Relaxed structures from a DFT study of Sn at the (20-21)[1-210] symmetric tilt grain boundary in hcp Ru

They can include metastable forms and reference structures, such as a clean host or a free molecule. Learned potentials proposed many of the starting structures, and made any amorphous part.

A periodic cell (Ru131Sn), relaxed in r2SCAN with the first 18 atoms held:
132
Lattice="8.1123 0 0 -4.0562 8.8405 0 0 0 25.0707" pbc="T T T"
Ru 1.352 1.648 0
Ru 4.056 1.648 0
Ru 6.76 1.648 0
Ru -1.352 8.221 0
Ru 1.352 8.221 0
Ru 4.056 8.221 0
Ru -1.352 4.112 1.175
Ru 1.352 4.112 1.175
Ru 4.056 4.112 1.175
Ru -2.704 6.351 1.331
Ru 0 6.351 1.331
Ru 2.704 6.351 1.331
Ru -2.704 6.351 23.74
Ru 0 6.351 23.74
Ru 2.704 6.351 23.74
Ru -1.352 4.112 23.895
Ru 1.352 4.112 23.895
Ru 4.056 4.112 23.895
Ru 1.349 0.003 2.201
Ru 4.053 0.002 2.201
Ru 6.757 0.003 2.202
Ru 0 2.246 2.364
Ru 2.704 2.247 2.362
Ru 5.408 2.246 2.361
Ru -0.001 4.713 3.384
Ru 2.7 4.712 3.384
Ru 5.409 4.712 3.383
Ru -1.353 6.992 3.514
Ru 1.351 6.992 3.514
Ru 4.055 6.992 3.515
Ru -0.003 0.611 4.475
Ru 2.702 0.609 4.476
Ru 5.405 0.61 4.475
Ru 1.353 2.86 4.651
Ru 4.056 2.862 4.652
Ru 6.76 2.861 4.651
Ru -1.358 5.349 5.605
Ru 1.352 5.349 5.605
Ru 4.053 5.35 5.606
Ru -2.706 7.606 5.795
Ru 0.001 7.608 5.798
Ru 2.706 7.606 5.795
Ru 1.348 1.227 6.719
Ru 4.053 1.227 6.718
Ru 6.758 1.227 6.719
Ru 0.001 3.486 6.908
Ru 2.706 3.489 6.905
Ru 5.409 3.488 6.905
Ru -2.698 5.977 7.871
Ru -0.002 5.972 7.876
Ru 2.694 5.977 7.871
Ru -1.354 8.232 8.039
Ru 1.353 8.232 8.041
Ru 4.057 8.226 8.042
Ru -0.003 1.831 9.007
Ru 2.701 1.854 8.993
Ru 5.406 1.854 8.994
Ru -1.355 4.103 9.128
Ru 1.353 4.104 9.128
Ru 4.055 4.122 9.141
Ru -1.38 6.569 10.107
Ru 1.375 6.569 10.109
Ru 4.054 6.581 10.166
Ru 4.055 0.029 10.28
Ru -2.701 8.831 10.322
Ru 2.7 8.83 10.322
Ru 1.353 2.476 11.191
Ru 4.052 2.478 11.201
Ru 6.752 2.475 11.192
Ru -0.001 4.66 11.373
Ru 2.702 4.714 11.357
Ru 5.408 4.715 11.356
Ru -0.001 0.628 12.536
Ru 2.655 0.668 12.536
Ru 5.454 0.669 12.536
Sn -0.003 7.146 12.535
Ru -2.757 7.187 12.535
Ru 2.751 7.189 12.534
Ru -0.002 4.66 13.699
Ru 2.702 4.717 13.715
Ru 5.408 4.716 13.715
Ru 1.354 2.476 13.879
Ru 4.053 2.478 13.869
Ru 6.753 2.476 13.879
Ru -2.701 8.832 14.749
Ru 2.699 8.831 14.749
Ru 4.056 0.029 14.792
Ru 4.056 6.582 14.905
Ru -1.379 6.57 14.963
Ru 1.376 6.57 14.962
Ru -1.354 4.104 15.943
Ru 1.354 4.104 15.943
Ru 4.055 4.122 15.93
Ru -0.002 1.831 16.064
Ru 2.702 1.855 16.077
Ru 5.407 1.855 16.076
Ru -1.355 8.233 17.032
Ru 1.353 8.233 17.032
Ru 4.056 8.227 17.03
Ru -2.698 5.978 17.2
Ru -0.001 5.974 17.195
Ru 2.694 5.978 17.2
Ru 0.001 3.488 18.163
Ru 2.706 3.49 18.166
Ru 5.408 3.489 18.166
Ru 1.349 1.228 18.351
Ru 4.054 1.228 18.352
Ru 6.759 1.228 18.351
Ru -2.706 7.608 19.276
Ru 0 7.609 19.274
Ru 2.707 7.608 19.276
Ru -1.357 5.35 19.465
Ru 1.353 5.35 19.465
Ru 4.054 5.351 19.464
Ru 1.353 2.861 20.42
Ru 4.057 2.863 20.419
Ru 6.76 2.862 20.42
Ru -0.001 0.612 20.595
Ru 2.704 0.61 20.595
Ru 5.407 0.611 20.595
Ru -1.353 6.994 21.558
Ru 1.351 6.994 21.558
Ru 4.056 6.993 21.556
Ru 0 4.714 21.686
Ru 2.701 4.713 21.687
Ru 5.41 4.713 21.686
Ru -0.001 2.246 22.706
Ru 2.703 2.247 22.709
Ru 5.408 2.246 22.709
Ru 1.35 0.003 22.869
Ru 4.054 0.003 22.869
Ru 6.758 0.003 22.87

A periodic cell (Ru131Sn), relaxed in r2SCAN with the first 18 atoms held:
132
Lattice="8.1123 0 0 -4.0562 8.8405 0 0 0 25.0707" pbc="T T T"
Ru 1.352 1.648 0
Ru 4.056 1.648 0
Ru 6.76 1.648 0
Ru -1.352 8.221 0
Ru 1.352 8.221 0
Ru 4.056 8.221 0
Ru -1.352 4.112 1.175
Ru 1.352 4.112 1.175
Ru 4.056 4.112 1.175
Ru -2.704 6.351 1.331
Ru 0 6.351 1.331
Ru 2.704 6.351 1.331
Ru -2.704 6.351 23.74
Ru 0 6.351 23.74
Ru 2.704 6.351 23.74
Ru -1.352 4.112 23.895
Ru 1.352 4.112 23.895
Ru 4.056 4.112 23.895
Ru 1.349 0.005 2.2
Ru 4.051 0.007 2.201
Ru 6.76 0.007 2.201
Ru 0.001 2.25 2.361
Ru 2.703 2.25 2.361
Ru 5.408 2.249 2.365
Ru -0.002 4.717 3.381
Ru 2.704 4.718 3.382
Ru 5.407 4.716 3.382
Ru -1.353 7 3.512
Ru 1.351 7 3.515
Ru 4.057 7 3.512
Ru -0.005 0.62 4.47
Ru 2.704 0.62 4.47
Ru 5.405 0.622 4.472
Ru 1.352 2.871 4.655
Ru 4.058 2.869 4.653
Ru 6.758 2.869 4.652
Ru -1.356 5.362 5.604
Ru 1.349 5.361 5.607
Ru 4.053 5.362 5.603
Ru -2.704 7.623 5.796
Ru 0.001 7.625 5.79
Ru 2.704 7.624 5.79
Ru 1.349 1.243 6.735
Ru 4.042 1.247 6.725
Ru 6.768 1.248 6.726
Ru -0.001 3.506 6.901
Ru 2.706 3.506 6.902
Ru 5.409 3.508 6.902
Ru -2.707 5.981 7.867
Ru -0.006 5.998 7.85
Ru 2.705 6 7.852
Ru -1.35 8.228 8.045
Ru 1.352 8.236 8.035
Ru 4.055 8.229 8.045
Ru 5.405 1.843 9.008
Ru -0.038 1.851 8.953
Ru 2.736 1.852 8.953
Ru -1.348 4.129 9.142
Ru 4.049 4.129 9.142
Ru 1.35 4.186 9.126
Ru -1.364 6.616 10.137
Ru 1.35 6.618 10.143
Ru 4.065 6.615 10.136
Ru 4.051 0.012 10.327
Ru 6.764 0.011 10.327
Ru -2.705 8.797 10.319
Ru 4.093 2.49 11.211
Ru 6.716 2.491 11.212
Sn 1.35 2.525 11.288
Ru -0.051 4.83 11.329
Ru 2.751 4.831 11.329
Ru 5.407 4.752 11.329
Ru 5.407 0.602 12.544
Ru -2.707 7.187 12.532
Ru -0.055 0.568 12.563
Ru 2.758 0.568 12.564
Ru 0.007 7.17 12.566
Ru 2.691 7.172 12.568
Ru 0 4.705 13.718
Ru 2.703 4.704 13.718
Ru 5.408 4.698 13.702
Ru 4.053 2.456 13.889
Ru 6.759 2.457 13.889
Ru 1.348 2.454 13.968
Ru -2.705 8.796 14.756
Ru 0.004 8.806 14.765
Ru 2.7 8.807 14.765
Ru -1.353 6.558 14.911
Ru 1.352 6.565 14.92
Ru 4.055 6.557 14.912
Ru -1.353 4.113 15.933
Ru 1.351 4.114 15.95
Ru 4.057 4.112 15.934
Ru -0.002 1.823 16.084
Ru 2.704 1.823 16.083
Ru 5.407 1.829 16.067
Ru -1.351 8.207 17.031
Ru 1.352 8.207 17.036
Ru 4.054 8.207 17.031
Ru -2.706 5.958 17.205
Ru -0.004 5.957 17.211
Ru 2.705 5.957 17.211
Ru -0.001 3.472 18.167
Ru 2.707 3.472 18.167
Ru 5.409 3.469 18.163
Ru 1.349 1.212 18.35
Ru 4.054 1.211 18.357
Ru 6.758 1.211 18.357
Ru -2.703 7.596 19.277
Ru 0 7.597 19.28
Ru 2.706 7.597 19.28
Ru -1.355 5.338 19.463
Ru 1.349 5.339 19.461
Ru 4.054 5.338 19.463
Ru 1.352 2.852 20.417
Ru 4.057 2.852 20.421
Ru 6.76 2.852 20.421
Ru -0.002 0.603 20.597
Ru 2.703 0.603 20.597
Ru 5.407 0.603 20.598
Ru -1.353 6.986 21.558
Ru 1.351 6.985 21.558
Ru 4.056 6.985 21.558
Ru -0.001 4.706 21.687
Ru 2.704 4.706 21.687
Ru 5.408 4.707 21.687
Ru -0.001 2.242 22.71
Ru 2.703 2.243 22.71
Ru 5.408 2.243 22.709
Ru 1.35 -0.001 22.868
Ru 4.054 0 22.869
Ru 2.702 8.839 22.869

A periodic cell (Ru131Sn), relaxed in r2SCAN with the first 18 atoms held:
132
Lattice="8.1123 0 0 -4.0562 8.8405 0 0 0 25.0707" pbc="T T T"
Ru 1.352 1.648 0
Ru 4.056 1.648 0
Ru 6.76 1.648 0
Ru -1.352 8.221 0
Ru 1.352 8.221 0
Ru 4.056 8.221 0
Ru -1.352 4.112 1.175
Ru 1.352 4.112 1.175
Ru 4.056 4.112 1.175
Ru -2.704 6.351 1.331
Ru 0 6.351 1.331
Ru 2.704 6.351 1.331
Ru -2.704 6.351 23.74
Ru 0 6.351 23.74
Ru 2.704 6.351 23.74
Ru -1.352 4.112 23.895
Ru 1.352 4.112 23.895
Ru 4.056 4.112 23.895
Ru 1.348 0 2.201
Ru 4.053 0 2.201
Ru 6.758 0 2.201
Ru 0 2.244 2.361
Ru 2.703 2.243 2.361
Ru 5.409 2.243 2.361
Ru -0.001 4.709 3.383
Ru 2.703 4.71 3.383
Ru 5.407 4.71 3.383
Ru -1.353 6.988 3.515
Ru 1.352 6.989 3.514
Ru 4.056 6.99 3.514
Ru -0.002 0.609 4.475
Ru 2.703 0.607 4.475
Ru 5.404 0.608 4.475
Ru 4.056 2.858 4.65
Ru 1.355 2.858 4.65
Ru 6.758 2.858 4.651
Ru -1.356 5.345 5.608
Ru 1.349 5.345 5.607
Ru 4.052 5.345 5.604
Ru -2.705 7.606 5.795
Ru 0 7.599 5.8
Ru 2.705 7.606 5.795
Ru 1.35 1.223 6.716
Ru 4.053 1.217 6.718
Ru 6.756 1.223 6.717
Ru 0 3.484 6.906
Ru 2.704 3.485 6.909
Ru 5.409 3.485 6.909
Ru -2.707 5.976 7.86
Ru -0.003 5.965 7.873
Ru 2.701 5.976 7.859
Ru -1.353 8.221 8.037
Ru 1.351 8.22 8.037
Ru 4.057 8.224 8.042
Ru -0.003 1.841 9.006
Ru 2.71 1.826 9
Ru 5.398 1.825 9.001
Ru -1.381 4.093 9.096
Ru 1.378 4.093 9.096
Ru 4.055 4.108 9.128
Ru -1.389 6.631 10.139
Ru 1.384 6.632 10.138
Ru 4.052 6.605 10.155
Ru -2.709 8.821 10.318
Ru -0.001 8.81 10.344
Ru 2.708 8.821 10.319
Ru 1.373 2.402 11.199
Ru 6.731 2.402 11.199
Ru 4.052 2.461 11.207
Sn -0.003 4.694 11.349
Ru 2.773 4.719 11.358
Ru 5.333 4.72 11.357
Ru -0.001 0.613 12.54
Ru -2.711 7.194 12.538
Ru 2.703 7.195 12.539
Ru 2.702 0.612 12.55
Ru 5.407 0.612 12.551
Ru -0.003 7.197 12.591
Ru 2.699 4.732 13.714
Ru 5.413 4.732 13.714
Ru 1.348 2.482 13.881
Ru 4.054 2.485 13.872
Ru 6.759 2.482 13.881
Ru 0.001 4.752 13.856
Ru 1.347 0 14.759
Ru 4.056 0.006 14.752
Ru 6.764 -0.001 14.758
Ru -1.367 6.62 14.933
Ru 1.365 6.622 14.933
Ru 4.055 6.596 14.91
Ru -1.371 4.133 15.937
Ru 1.37 4.131 15.937
Ru 4.056 4.135 15.931
Ru -0.002 1.849 16.067
Ru 2.704 1.858 16.067
Ru 5.405 1.857 16.067
Ru -1.354 8.234 17.032
Ru 1.353 8.233 17.032
Ru 4.056 8.236 17.029
Ru -2.71 5.982 17.213
Ru -0.002 5.981 17.209
Ru 2.707 5.982 17.212
Ru 0.001 3.493 18.167
Ru 2.708 3.492 18.17
Ru 5.406 3.492 18.169
Ru 1.349 1.236 18.351
Ru 4.054 1.233 18.352
Ru 6.759 1.236 18.351
Ru -2.704 7.616 19.276
Ru 0.001 7.615 19.276
Ru 2.704 7.616 19.277
Ru -1.355 5.355 19.463
Ru 1.35 5.356 19.462
Ru 4.054 5.356 19.465
Ru 1.353 2.867 20.418
Ru 4.056 2.865 20.42
Ru 6.761 2.866 20.418
Ru -0.001 0.616 20.596
Ru 2.703 0.616 20.596
Ru 5.407 0.617 20.596
Ru -1.353 6.996 21.558
Ru 1.352 6.996 21.557
Ru 4.056 6.997 21.558
Ru -0.001 4.716 21.687
Ru 2.704 4.716 21.688
Ru 5.407 4.716 21.688
Ru -0.001 2.248 22.707
Ru 2.703 2.248 22.707
Ru 5.408 2.248 22.707
Ru 1.35 0.005 22.87
Ru 4.054 0.004 22.87
Ru 6.758 0.004 22.87

A periodic cell (Ru131Sn), relaxed in r2SCAN with the first 18 atoms held:
132
Lattice="8.1123 0 0 -4.0562 8.8405 0 0 0 25.0707" pbc="T T T"
Ru 1.352 1.648 0
Ru 4.056 1.648 0
Ru 6.76 1.648 0
Ru -1.352 8.221 0
Ru 1.352 8.221 0
Ru 4.056 8.221 0
Ru -1.352 4.112 1.175
Ru 1.352 4.112 1.175
Ru 4.056 4.112 1.175
Ru -2.704 6.351 1.331
Ru 0 6.351 1.331
Ru 2.704 6.351 1.331
Ru -2.704 6.351 23.74
Ru 0 6.351 23.74
Ru 2.704 6.351 23.74
Ru -1.352 4.112 23.895
Ru 1.352 4.112 23.895
Ru 4.056 4.112 23.895
Ru 1.348 0.004 2.202
Ru 4.054 0.004 2.201
Ru 6.758 0.004 2.202
Ru 0 2.249 2.363
Ru 2.704 2.247 2.364
Ru 5.408 2.247 2.363
Ru -0.001 4.716 3.384
Ru 2.704 4.717 3.385
Ru 5.406 4.717 3.385
Ru -1.355 6.997 3.512
Ru 1.354 6.997 3.513
Ru 4.056 6.997 3.516
Ru -0.003 0.613 4.472
Ru 2.7 0.617 4.475
Ru 5.406 0.618 4.474
Ru 1.351 2.868 4.65
Ru 4.056 2.865 4.656
Ru 6.761 2.868 4.65
Ru -1.355 5.357 5.608
Ru 1.348 5.357 5.606
Ru 4.053 5.355 5.607
Ru -2.704 7.621 5.801
Ru 0 7.619 5.799
Ru 2.704 7.62 5.802
Ru 1.344 1.243 6.717
Ru 4.053 1.237 6.722
Ru 6.76 1.244 6.717
Ru 0.001 3.493 6.918
Ru 2.703 3.499 6.899
Ru 5.409 3.499 6.898
Ru -2.707 5.969 7.867
Ru -0.002 5.982 7.873
Ru 2.702 5.969 7.867
Ru -1.372 8.224 7.998
Ru 1.372 8.225 7.999
Ru 4.056 8.218 8.059
Ru -0.003 1.869 9.013
Ru 2.676 1.908 8.984
Ru 5.432 1.909 8.984
Ru -1.351 4.125 9.14
Ru 1.349 4.125 9.14
Ru 4.055 4.114 9.146
Ru -1.381 6.508 10.174
Ru 1.379 6.507 10.174
Ru 4.053 6.561 10.181
Ru -2.775 8.827 10.332
Sn -0.001 8.794 10.319
Ru 2.774 8.826 10.331
Ru 1.348 2.475 11.209
Ru 4.052 2.518 11.226
Ru 6.755 2.475 11.209
Ru -0.001 4.706 11.383
Ru 2.704 4.711 11.391
Ru 5.405 4.711 11.389
Ru -0.001 0.605 12.549
Ru -2.71 7.174 12.546
Ru 2.702 7.175 12.546
Ru 2.665 0.607 12.567
Ru 5.444 0.608 12.567
Ru -0.005 7.117 12.607
Ru 2.699 4.717 13.734
Ru 5.41 4.717 13.733
Ru -0.002 4.704 13.75
Ru 1.352 2.475 13.88
Ru 4.053 2.467 13.878
Ru 6.755 2.475 13.881
Ru -0.001 8.825 14.749
Ru -2.703 8.826 14.757
Ru 2.701 8.825 14.755
Ru -1.352 6.581 14.93
Ru 1.347 6.582 14.931
Ru 4.054 6.585 14.918
Ru -1.356 4.113 15.942
Ru 1.352 4.113 15.943
Ru 4.055 4.11 15.933
Ru -0.002 1.833 16.068
Ru 2.702 1.834 16.069
Ru 5.405 1.834 16.069
Ru -1.354 8.216 17.032
Ru 1.351 8.216 17.032
Ru 4.055 8.216 17.031
Ru -2.709 5.967 17.21
Ru -0.003 5.966 17.209
Ru 2.704 5.966 17.21
Ru 0 3.479 18.165
Ru 2.707 3.479 18.166
Ru 5.407 3.479 18.166
Ru 4.053 1.22 18.35
Ru 1.349 1.222 18.35
Ru 6.758 1.221 18.35
Ru -2.703 7.604 19.276
Ru 0 7.604 19.278
Ru 2.703 7.604 19.277
Ru -1.356 5.344 19.463
Ru 1.349 5.344 19.463
Ru 4.053 5.346 19.462
Ru 1.352 2.857 20.419
Ru 4.056 2.857 20.419
Ru 6.76 2.857 20.419
Ru -0.002 0.608 20.595
Ru 2.703 0.608 20.596
Ru 5.406 0.608 20.596
Ru -1.354 6.99 21.557
Ru 1.351 6.99 21.556
Ru 4.055 6.99 21.558
Ru -0.001 4.71 21.686
Ru 2.703 4.71 21.688
Ru 5.407 4.71 21.687
Ru -0.001 2.246 22.707
Ru 2.703 2.244 22.708
Ru 5.408 2.244 22.709
Ru 1.35 0.001 22.869
Ru 4.054 0.001 22.869
Ru 6.758 0.001 22.869

A periodic cell (Ru131Sn), relaxed in r2SCAN with the first 18 atoms held:
132
Lattice="8.1123 0 0 -4.0562 8.8405 0 0 0 25.0707" pbc="T T T"
Ru 1.352 1.648 0
Ru 4.056 1.648 0
Ru 6.76 1.648 0
Ru -1.352 8.221 0
Ru 1.352 8.221 0
Ru 4.056 8.221 0
Ru -1.352 4.112 1.175
Ru 1.352 4.112 1.175
Ru 4.056 4.112 1.175
Ru -2.704 6.351 1.331
Ru 0 6.351 1.331
Ru 2.704 6.351 1.331
Ru -2.704 6.351 23.74
Ru 0 6.351 23.74
Ru 2.704 6.351 23.74
Ru -1.352 4.112 23.895
Ru 1.352 4.112 23.895
Ru 4.056 4.112 23.895
Ru 1.35 0.001 2.2
Ru 4.053 0.001 2.202
Ru 6.758 0.002 2.201
Ru 0 2.246 2.361
Ru 2.704 2.246 2.36
Ru 5.408 2.247 2.364
Ru -0.003 4.71 3.382
Ru 2.706 4.71 3.381
Ru 5.408 4.712 3.384
Ru -1.354 6.989 3.514
Ru 1.351 6.991 3.513
Ru 4.057 6.989 3.514
Ru -0.003 0.609 4.472
Ru 2.702 0.609 4.471
Ru 5.405 0.609 4.473
Ru 4.057 2.861 4.649
Ru 6.76 2.86 4.649
Ru 1.352 2.86 4.653
Ru 1.349 5.348 5.614
Ru -1.347 5.354 5.612
Ru 4.045 5.353 5.612
Ru -2.704 7.611 5.794
Ru -0.002 7.61 5.793
Ru 2.706 7.61 5.792
Ru 1.349 1.217 6.729
Ru 4.048 1.233 6.711
Ru 6.763 1.234 6.712
Ru -0.001 3.472 6.907
Ru 2.706 3.472 6.908
Ru 5.409 3.487 6.911
Ru -0.028 5.957 7.833
Ru 2.728 5.957 7.833
Ru -2.707 5.961 7.878
Ru -1.349 8.221 8.048
Ru 4.053 8.22 8.048
Ru 1.353 8.264 8.004
Ru 0.001 1.837 8.994
Ru 2.696 1.838 8.993
Ru 5.405 1.835 9.011
Ru -1.357 4.111 9.134
Ru 1.351 4.062 9.133
Ru 4.058 4.111 9.135
Ru -1.415 6.562 10.167
Sn 1.349 6.612 10.222
Ru 4.113 6.562 10.166
Ru 4.019 0.063 10.312
Ru 6.792 0.062 10.313
Ru -2.706 8.833 10.32
Ru 1.347 2.475 11.195
Ru 4.052 2.474 11.218
Ru 6.754 2.475 11.219
Ru -0.04 4.643 11.406
Ru 2.739 4.642 11.408
Ru 5.406 4.687 11.383
Ru 0 0.615 12.548
Ru 2.702 0.615 12.548
Ru 5.405 0.597 12.547
Ru -2.709 7.187 12.513
Ru -0.03 7.191 12.647
Ru 2.725 7.192 12.647
Ru -0.005 4.726 13.747
Ru 2.706 4.727 13.747
Ru 5.407 4.731 13.73
Ru 1.348 2.483 13.869
Ru 4.054 2.483 13.873
Ru 6.755 2.482 13.873
Ru 1.35 0.004 14.757
Ru 4.052 0.009 14.769
Ru 6.763 0.008 14.77
Ru -1.352 6.6 14.929
Ru 1.349 6.597 14.912
Ru 4.052 6.599 14.929
Ru -1.355 4.127 15.937
Ru 1.351 4.127 15.939
Ru 4.055 4.126 15.938
Ru 0 1.85 16.07
Ru 2.7 1.85 16.07
Ru 5.406 1.845 16.068
Ru -1.354 8.228 17.034
Ru 1.35 8.225 17.031
Ru 4.056 8.228 17.033
Ru -2.707 5.975 17.215
Ru -0.006 5.976 17.216
Ru 2.705 5.977 17.216
Ru 0 3.488 18.166
Ru 2.705 3.488 18.166
Ru 5.409 3.485 18.166
Ru 1.349 1.23 18.351
Ru 4.053 1.231 18.352
Ru 6.757 1.23 18.351
Ru -2.704 7.613 19.279
Ru 0 7.612 19.278
Ru 2.704 7.612 19.278
Ru -1.354 5.352 19.464
Ru 1.349 5.352 19.464
Ru 4.051 5.352 19.463
Ru 1.352 2.863 20.419
Ru 4.056 2.863 20.419
Ru 6.76 2.863 20.419
Ru -0.002 0.614 20.596
Ru 2.703 0.614 20.597
Ru 5.407 0.613 20.595
Ru -1.353 6.994 21.558
Ru 1.351 6.995 21.558
Ru 4.055 6.994 21.558
Ru -0.002 4.714 21.687
Ru 2.704 4.714 21.687
Ru 5.407 4.713 21.688
Ru -0.001 2.247 22.708
Ru 2.703 2.247 22.709
Ru 5.407 2.246 22.708
Ru 1.35 0.003 22.869
Ru 4.054 0.003 22.87
Ru 6.758 0.004 22.87

A periodic cell (Ru131Sn), relaxed in r2SCAN with the first 18 atoms held:
132
Lattice="8.1123 0 0 -4.0562 8.8405 0 0 0 25.0707" pbc="T T T"
Ru 1.352 1.648 0
Ru 4.056 1.648 0
Ru 6.76 1.648 0
Ru -1.352 8.221 0
Ru 1.352 8.221 0
Ru 4.056 8.221 0
Ru -1.352 4.112 1.175
Ru 1.352 4.112 1.175
Ru 4.056 4.112 1.175
Ru -2.704 6.351 1.331
Ru 0 6.351 1.331
Ru 2.704 6.351 1.331
Ru -2.704 6.351 23.74
Ru 0 6.351 23.74
Ru 2.704 6.351 23.74
Ru -1.352 4.112 23.895
Ru 1.352 4.112 23.895
Ru 4.056 4.112 23.895
Ru 1.352 0.004 2.2
Ru 4.054 0.005 2.2
Ru 6.755 0.003 2.2
Ru 0 2.248 2.364
Ru 2.706 2.246 2.364
Ru 5.406 2.246 2.363
Ru -0.001 4.714 3.382
Ru 2.704 4.715 3.381
Ru 5.407 4.715 3.381
Ru -1.353 6.999 3.514
Ru 1.351 6.998 3.514
Ru 4.055 6.998 3.516
Ru -0.003 0.615 4.486
Ru 2.693 0.619 4.48
Ru 5.414 0.619 4.481
Ru 1.355 2.87 4.651
Ru 4.056 2.869 4.657
Ru 6.757 2.87 4.651
Ru 4.052 5.344 5.614
Ru -1.362 5.364 5.597
Ru 1.356 5.365 5.598
Ru -2.703 7.601 5.802
Ru 0 7.614 5.801
Ru 2.703 7.601 5.802
Ru 1.382 1.226 6.688
Ru 4.052 1.219 6.744
Ru 6.724 1.225 6.688
Ru 2.701 3.493 6.915
Ru 5.411 3.494 6.915
Ru 0 3.552 6.867
Ru -2.71 5.974 7.862
Ru -0.002 5.975 7.873
Ru 2.706 5.974 7.863
Ru -1.355 8.218 8.064
Ru 1.355 8.219 8.062
Ru 4.056 8.161 8.053
Sn -0.003 1.849 9.003
Ru 2.763 1.839 9.016
Ru 5.343 1.839 9.018
Ru -1.381 4.195 9.147
Ru 1.378 4.195 9.147
Ru 4.054 4.123 9.15
Ru -1.349 6.581 10.184
Ru 1.341 6.582 10.182
Ru 4.054 6.592 10.167
Ru -2.68 8.767 10.376
Ru -0.001 8.811 10.351
Ru 2.677 8.766 10.377
Ru 4.05 2.487 11.218
Ru 1.35 2.49 11.282
Ru 6.752 2.49 11.282
Ru -0.001 4.706 11.374
Ru 2.698 4.725 11.374
Ru 5.41 4.724 11.375
Ru -0.005 7.175 12.537
Ru -0.002 0.597 12.562
Ru 2.701 0.603 12.559
Ru 5.408 0.602 12.559
Ru -2.705 7.172 12.57
Ru 2.696 7.171 12.571
Ru -0.002 4.718 13.729
Ru 2.702 4.71 13.728
Ru 5.407 4.709 13.727
Ru 1.352 2.476 13.892
Ru 4.051 2.477 13.878
Ru 6.751 2.476 13.892
Ru -2.703 8.825 14.758
Ru -0.001 8.822 14.757
Ru 2.701 8.825 14.758
Ru -1.355 6.58 14.919
Ru 1.35 6.58 14.919
Ru 4.054 6.579 14.905
Ru -1.356 4.119 15.939
Ru 1.353 4.119 15.939
Ru 4.054 4.116 15.94
Ru -0.003 1.838 16.057
Ru 2.703 1.836 16.073
Ru 5.404 1.836 16.072
Ru -1.353 8.216 17.032
Ru 1.351 8.217 17.032
Ru 4.055 8.218 17.027
Ru -2.706 5.968 17.209
Ru -0.003 5.967 17.208
Ru 2.7 5.968 17.209
Ru 0 3.478 18.163
Ru 2.704 3.48 18.165
Ru 5.409 3.48 18.165
Ru 4.053 1.221 18.35
Ru 1.35 1.22 18.351
Ru 6.756 1.22 18.351
Ru -2.704 7.605 19.276
Ru 0 7.605 19.276
Ru 2.705 7.605 19.276
Ru -1.356 5.346 19.461
Ru 1.349 5.346 19.461
Ru 4.053 5.346 19.461
Ru 1.351 2.858 20.418
Ru 4.056 2.858 20.418
Ru 6.76 2.858 20.417
Ru -0.002 0.609 20.594
Ru 2.701 0.608 20.595
Ru 5.407 0.608 20.595
Ru -1.353 6.991 21.556
Ru 1.351 6.991 21.557
Ru 4.055 6.99 21.557
Ru -0.001 4.711 21.686
Ru 2.702 4.711 21.686
Ru 5.408 4.711 21.686
Ru -0.001 2.244 22.708
Ru 2.703 2.245 22.706
Ru 5.408 2.246 22.707
Ru 1.351 0.002 22.87
Ru 4.054 0.002 22.868
Ru 6.757 0.002 22.87
